DFT results

We ran r2SCAN+rVV10 on AlCl₃ on β-Si₃N₄(101̄0) with surface coverages of 4.5 NH₂/nm² and 4.5 NH/nm² (molecular adsorption, coverage 0.76 nm⁻²) (remark: not checked against measurements) and found that its adsorption energy E_ads, with ½ E(Al₂Cl₆) as the adsorbate reference is -1.97 eV.
When a Cl atom (bonded to Hf, and to Ru of the surface; one of 2 alike) of intact adsorbed HfCp2Cl2 on Ru(0001), with a quarter layer of O in hcp hollows (2×2) (coverage 0.99 per nm²) is calculated with PBEsol ΔSCF on r2SCAN+rVV10 geometries (remark: its lab check passed, but had no case like this), the binding energy Eb of the chlorine 2p3/2 level with respect to the Fermi energy after calibration to one experimental line is 198.45 eV.
When the reaction Ni(iPr-dad)* → Ni* + iPr-dad* on Ni/Si-terminated NiSi(111) (iPr-dad: 1,4-diisopropyl-1,4-diazabutadiene) is calculated with harmonic transition-state theory on optB88-vdW//rev-vdW-DF2 (remark: the same calculation in rev-vdW-DF2 missed its lab check on barriers; the barrier may be too low, as DFT didn't follow the whole path; the barrier may be far too high, as the path may not begin at the reactant's lowest pose), the log10 of the forward rate coefficient in s⁻¹ at 200 °C is 2.8, the log10 of the forward rate coefficient in s⁻¹ at 300 °C is 4.6 and the log10 of the forward rate coefficient in s⁻¹ at 400 °C is 5.8.
We ran harmonic transition-state theory on RPBE//rev-vdW-DF2 on the reaction MoO₂I₂* + B* → MoO₂I* + BI* on the Mo(321) surface (remark: only an estimate, as no saddle converged) and found that its lg(kf/s⁻¹) at 200 °C, site-normalised, unit coverages is 0.3, its lg(kf/s⁻¹) at 300 °C, site-normalised, unit coverages is 2.6 and its lg(kf/s⁻¹) at 400 °C, site-normalised, unit coverages is 4.2.
We ran ωB97M-V//ωB97X-D3(BJ) on the gas-phase dissociative ionization e⁻ + TeH(NEtMe) → TeH + NEtMe⁺ (rearranged) + 2 e⁻ (remark: not checked against measurements) and found that its 0 K thermochemical threshold energy is 6.78 eV.
When the reaction O-H* + Ru(EtCp)2 → O-Ru(EtCp)* + EtCpH (Ru(EtCp)2 = bis(ethylcyclopentadienyl)ruthenium) at a full inhibitor layer of CF3COOH (bound by CF3COOH + OH* → C2O2F3* + H2O; 3.4 per nm²) on amorphous SiO₂ with 4.1 OH/nm² (supercell area 1.45 nm², p_gas = 10 Pa) is calculated with transition-state theory on r2SCAN+rVV10 (remark: not checked against measurements; a higher saddle may lie on the way; crowded by its periodic images; from a constrained structure, not a true saddle; one patch of a glass that a learned potential made; the slab has a lower form; with estimated vibrations), the base-10 logarithm of the Arrhenius A factor for reaction from the adsorbed precursor state in s⁻¹ at 250 °C is 11.1 and the log k (base 10, k in s⁻¹) for the surface reaction from the adsorbed state at 250 °C is -21.3.
We ran r2SCAN+rVV10 on the band of the N-H stretch of NH bonded to three Ti (12 modes per cell) on TiN(111), with a full layer of NH in the places of the next N (slab model with a cell area of 0.9 nm²) (remark: not checked against measurements; an idealized termination) and found that its out-of-plane IR intensity per cell is 9.4 km/mol.
When the reaction Rh(MeCp)(chd)* + O* → Rh(chd)* + cyclo[C(CH3)(O)CHCHCHCH]* on Rh(211) (chd: 1,3-cyclohexadiene) is calculated with harmonic transition-state theory on rev-vdW-DF2 (remark: this method missed its lab check on barriers; the barrier may be too low, as DFT didn't follow the whole path; only an estimate, as no saddle converged), the lg(kf/s⁻¹) at 200 °C, site-normalised, unit coverages is 0.3, the lg(kf/s⁻¹) at 300 °C, site-normalised, unit coverages is 2.5, the lg(kf/s⁻¹) at 400 °C, site-normalised, unit coverages is 4.1 and the lg(k_rev/s⁻¹) at 300 °C, site-normalised, unit coverages is -5.9.
When the gas-phase dissociative ionization e⁻ + Mo(C6H6) → Mo + C6H6⁺ + 2 e⁻ is calculated with B2GP-PLYP-D3(BJ)//ωB97X-D3(BJ) (remark: not checked against measurements), the 0 K thermochemical threshold energy is 10.69 eV.
We ran RPBE on Rh_5 cluster adsorbed on Cu(111) (prior to any reaction with the substrate) (remark: the same calculation in r2SCAN+rVV10 missed its lab check; the program warned about an electronic state) and found that its energy of the heaped or upright form less the flat-lying form is 0.37 eV.
We ran DD-PBE0 on r2SCAN geometries on one excess Rh atom in hydrogenated a-SiN at 20 at.% H (defect charge +3, EF at mid-gap, mean over cells (lowest-energy site in each)) (remark: not checked against measurements; the glass is a bond-switching model; the glass settled further in some cells; the guest binds to a flaw of the glass in some cells) and found that its solution energy relative to a free rhodium atom is 1.36 eV.
When the reaction O-H* + HfCl4 → O-HfCl3* + HCl at a full inhibitor layer of (dimethylamino)trimethylsilane (bound by SiMe3(NMe2) + H* → SiC3H9* + C2H7N; 3.0 per nm²) on hydroxylated (1̄11) surface of monoclinic ZrO₂, with 4.5 bridging OH groups per nm² (supercell area 1.33 nm², p_gas = 10 Pa) is calculated with transition-state theory on HSE06-D3(BJ)//r2SCAN+rVV10 (remark: not checked against measurements; a higher saddle may lie on the way; from a constrained structure, not a true saddle; the true top may be higher; with estimated vibrations), the log k (base 10, k in s⁻¹) for the surface reaction from the adsorbed state at 250 °C is 2.4.